{"formula": "Co(PF3) adsorbed on Co/Si-terminated CoSi2(110)", "xc": "rev-vdW-DF2", "shortest bond from adsorbate Co to surface Si [Å]": 2.43, "shortest bond from adsorbate Co to surface Co [Å]": 2.67, "Co-P bond length within the adsorbate [Å]": 2.06, "F-P bond length within the adsorbate [Å]": 1.58}